Computed values

Zr2RuPd (Fm-3m) by PET-OMAD-S (machine-learned potential) -> E_form -0.58 eV atom⁻¹
CrRh2Sn (I4/mmm) by PBEsol+SOC -> magnetization M 0.00 μB/atom
SrMg2H6 (P-31m) by optPBE-vdW (remark: without LO-TO splitting) -> highest-frequency Γ mode without LO–TO splitting 1335 cm⁻¹
cadmium tin diarsenide (P-4m2), under biaxial strain of +1.2% in the (001) plane by DFT (r2SCAN) (remark: without LO-TO splitting) -> highest-frequency Γ mode without LO–TO splitting 220 cm⁻¹
VTa2B2 (P4/mbm) by DFT (PBEsol) -> electron-phonon resistivity at 300 K 8.8 μΩ cm
BaPb2SnTe4 (P4/mmm) by DD-RSH-CAM -> calculated bandgap energy 0.79 eV
magnesium polonide (F-43m) by hybrid DFT (HSE06) -> calculated direct band gap 1.825 eV, harmonic mean of the directional hole effective masses 0.276 m_e, Voigt–Reuss–Hill shear modulus 11.32 GPa, polycrystalline Young's modulus (Hill) 30.36 GPa, stiffness matrix element C11 41.22 GPa, stiffness matrix element C12 27.25 GPa
CaGa3Al (I4mm), pressurized to 4 GPa by DFT (r2SCAN) -> a-axis length 4.252 angstrom, lattice parameter c 10.54 angstrom, mass density 4.813 g/cm³, mean NN distance 2.635 angstrom, distance from gallium to the closest atom in its first coordination shell 2.430 angstrom, maximum first-shell Ga–neighbour separation r_max 2.562 angstrom